First-principles data

Q: What does DFT-HSE06 give for a free-standing 2D crystal of ordered W0.5Mo0.5Se2 (+3.6% uniaxial strain in its plane, at right angles to a shortest lattice vector)?
A: The conduction band minimum below the vacuum level is 3.75 eV.

Task: estimate the DFT (LDA) result for MgZnHgTe3 in C222, #21 (remark: doubtful: it includes the strain energy of another functional's geometry).
Answer: ΔE relative to the Imm2 configuration -0.657 meV per atom

Q: What does DFT-PBE give for ordered Cd0.5Zn0.5O in R3m, #160?
A: The volume is 14.6 Å^3/atom.

Q: What does DFT-r2SCAN give for HfTa4C5 in Immm, #71 (+1% uniaxial strain along [001], other dimensions held)?
A: The mean NN distance is 2.244 Å, the shortest bond length from C to its first coordination sphere is 2.239 Å and the distance from carbon to the furthest atom in its first coordination sphere is 2.287 Å.

Q: What does DFT-PBEsol give for EuPb3 in P4/mmm (+5.4% shear strain between [110] and [001])?
A: The net magnetic moment μ is 0.00 Bohr magnetons per atom.

Task: estimate the GW (G0W0 from PBE) result for RbPbI2Br in P4/mmm, #123 (at 2 GPa).
Answer: calculated VBM–CBM gap 1.84 eV

Task: estimate the DFT-PBE result for tetragonal perovskite BaTiO3 (+1.6% uniaxial strain along [001]).
Answer: strain energy Es 0.352 meV per atom and uniaxial stress (tension positive) 0.699 GPa

Q: What does HSE03 give for BePbSSe in P3m1?
A: The calculated VBM–CBM gap is 0.78 eV.